DFT results

wadeite-type Rb2SnSi3O9 by r2SCAN -> hole self-trapping energy 0.67 eV, depth of the self-trapped hole's level 1.92 eV
iridium copper carbide (Ir2CuC) [P6_3/mmc, hexagonal], no spin by r2SCAN -> volume 12 Å³ per atom
silver cadmium indium selenide (AgCdInSe3) [Cm, monoclinic] by HSE06 -> calculated band gap 0.7 eV
Cs2PtSe2 [Immm] by HSE06 -> calculated band gap 2.0 eV
Ag1 Ba2 F2 Hg2 Rb1 S2 Se2 [C2/m, monoclinic], (131) facet by r2SCAN -> surface energy 0.3 J/m²
calcium bismuth sulfide (Ca6Bi2S3) [C2/m, monoclinic] by HSE06 with spin-orbit coupling -> narrowing of HSE06's band gap by spin-orbit coupling 0.07 eV
CaCo2Pt2 intermetallic [I4/mmm, tetragonal] by r2SCAN -> density 10.48 g/cm³, energy above competing phases 360 meV/atom, cohesive energy 4.83 eV/atom, states at Fermi level 0.80 per eV per atom
Be3 Ge1 N5 P1 [C2, monoclinic] by HSE06 -> calculated band gap 4.6 eV
Ga2AlS4 [R-3m], (0001) surface by band alignment in G0W0 (on r²SCAN's bands) -> ionisation energy by G0W0 8.62 eV, electron affinity by G0W0 at the most stable face 5.56 eV
P4S7 [P21/c] by DD-r²SCANH -> calculated band gap 4.0 eV
lutetium aluminum oxide (LuAlO3) [P6_3/mmc, hexagonal] by HSE06 -> calculated least direct gap 5.68 eV, calculated band gap with spin-orbit coupling 5.29 eV
Co3Al3Si [R-3m] by r2SCAN -> density 5.46 g/cm³, energy above competing phases 89 meV/atom, states at Fermi level 0.36 per eV per atom
iron platinum germanide (Fe4Pt4Ge) [I4/mmm, tetragonal] by r2SCAN -> volume 14 Å³ per atom
calcium iron oxide (Ca4Fe14O25) [P321, trigonal] by r²SCAN+U -> bulk modulus 161 GPa
rubidium hafnium tantalum nitride (RbHf4Ta2N9) [P-1, triclinic] by r2SCAN -> calculated least direct gap 2.94 eV
In1 S6 Sc8 Se6 [Pm, monoclinic] by r2SCAN -> energy of formation -2.0 eV per atom
Cr1 Ge1 Li1 O4 [P4_122, tetragonal] by r²SCAN+U -> energy of formation -2.2 eV per atom
CsCl-type RhIn [Pm-3m] by r²SCAN+rVV10 -> energy of formation -0.5 eV per atom
W2Pd [C2/m] by r2SCAN -> energy of formation 0.0 eV per atom
silver zinc aluminum oxide (AgZn2AlO4) [I-42m, tetragonal] by r2SCAN -> energy of formation -1.8 eV per atom
Cu5 S7 Si2 [Cc, monoclinic] by r2SCAN -> energy of formation -0.5 eV per atom
Hg4 In1 Rb8 Sn2 Te16 V1 [P-42m, tetragonal] by r²SCAN+rVV10 -> calculated band gap 0.6 eV
Ta3Ru2Hg2 [I4/mmm] by r2SCAN -> net moment 0.0 μB per atom
molybdenum nitride (Mo3N4) [R-3m, rhombohedral], (0001) facet by r²SCAN+rVV10 -> work function 7.3 eV